Calculated properties

Within PET-MAD-S 1.6 (machine-learned potential), Ag1 F6 Na2 Tl1 [R3, no. 146] ((11-20)-plane biaxial strain: -2%) is found to have an energy relative to the unstrained cell of 1.832 meV/atom and a mean in-plane stress, positive in tension of -1.019 GPa. Within DFT (LDA), Cu2 Fe3 Pt3 [Cmmm, no. 65] is found to have a density of states within about 0.2 eV of the Fermi level of 0.793 states/eV per atom, a spin polarisation near the Fermi level of -56.90 % and a largest spin moment on one atom of 2.947 μB. Al1 As3 In5 Sb3 [P3m1, no. 156] was studied in DFT-PBEsol, where its formation energy equals -0.12 eV/atom. Al1 Cr4 W1 [F-43m, no. 216] was studied in DFT-r2SCAN, where its density of states within about 0.2 eV of the Fermi level equals 0.527 states/eV per atom.